DFT results

Formula & Space group & Functional & Formation energy [eV atom⁻¹] \\
\hline
ZrTi4N5 & C2/m & PET-MAD-S 1.6 (machine-learned potential) & -1.96 \\